Computed values

| Crystal | Space group | Method | Average bond length from Y to its 3 closest atoms [Å] | Average bond length from Lu to its 3 closest atoms [Å] |
|---|---|---|---|---|
| Y4Lu4C3N | C2/m | r2SCAN meta-GGA | 2.461 | 2.404 |